Computed values

the study of a defect (r2SCAN, against HSE06's band edges) gives the Cr(Sc) defect in scandium oxysulphide in P6₃/mmc, No. 194 a defect's formation energy in mid-gap, under the growth that favours it of 1.27 eV.